First-principles data

formula & symmetry & method & atomic volume [Å3/atom] \\
\hline
TmRu$_2$Si$_2$ & I4/mmm & r2SCAN meta-GGA & 16.2 \\
Li2BaGeTe4 & I-42m & r2SCAN+rVV10 & 31.7 \\